Computed values

With r2SCAN+U, we obtain for CaSeO3 (calcium selenite) (R3c, No. 161) a magnetic moment of 0.0 μB per atom.
Calculations on K6PbMgSc4S12 (P2/m) with an optimally tuned hybrid with spin-orbit coupling yield a calculated band gap of 1.9 eV.
With r2SCAN meta-GGA, we obtain for PdGeO4 (P21/c, No. 14) a density of 6.75 g/cm³, an energy above competing phases of 4 meV/atom and a cohesive energy of 4.33 eV/atom.
Calculations on Nb2Mn3Si (niobium manganese silicide) (P63/mmc, No. 194) with r2SCAN meta-GGA yield a volume of 14 Å³ per atom.
With DFT (PBEsol), we obtain for ordered Hf0.5Ti0.5 (Pm-3m, No. 221) a formation energy of 0.1 eV per atom.
With HSE06 hybrid DFT, we obtain for PbSnTe2 (lead tin telluride) (R-3m, No. 166) a calculated least direct gap of 0.66 eV.
With r2SCAN meta-GGA, we obtain for KTa50Te10 (potassium tantalum telluride) (I4/m, No. 87) a shear modulus of 28 GPa and a Young's modulus of 70 GPa.
Calculations on Ba2CuSe3 (Pnma) with r2SCAN meta-GGA yield a volume of 29 Å³ per atom.